DFT results

compound; symmetry; method; ΔH_mix from the P63/mmc end members Mg and Ca [meV per atom]
CaMg7; P-6m2, hexagonal; MEAM (force field); -22.98